DFT results

r²SCAN predicts that WPt12Ga3 in P4/mmm has a K of 242 GPa. r²SCAN gives monoclinic AgTiVO5 in C2/c a K of 69.0 GPa.